Calculated properties

Calculations on La6Pd9Au3SiSb11 in C222 with r²SCAN yield a density of electronic states g(E) within roughly 0.4 eV on either side of the Fermi level of 0.356 states/eV per atom.
Calculations on a VNb2Se4(010) slab in C2/m, monoclinic (8.6 Å film) with LDA (remark: not the ground state) yield a magnetic moment of 0.36 μ_B/atom.
With r2SCAN+SOC, we obtain for the (11-20) surface of HfZrN in P3m1 (4.8 Å film) a density of electronic states g(E) within roughly 0.2 eV on either side of the Fermi level of 0.743 states/eV per atom.
Calculations on Ca4Ag4Te4I3Cl in Cm with SevenNet-l3i5+D3(BJ) (machine-learned potential) (remark: doubtful: the cell and its end members may not have kept one structure) yield an energy relative to the composition-weighted average of CaAgTeI and CaAgTeCl in their R-3m forms of 9.996 meV per atom.